First-principles data

a-In-Zn-O (cation ratio In:Zn = 1:3), O atom (bonded to 1 In and 3 Zn; 2.68 Å from the defect) at interstitial H (charge -1; as H on metal; nearest metals Zn at 1.6 Å, Zn at 1.7 Å, Zn at 2.6 Å, Zn at 2.6 Å and Zn at 2.8 Å) by DFT-r2SCAN (remark: such values missed their lab check; a learned potential made the glass; usually not the lowest form at this charge; includes a lasting rearrangement of the glass) → nuclear quadrupole coupling constant C_Q of ¹⁷O 2.59 MHz, quadrupole asymmetry parameter η 0.86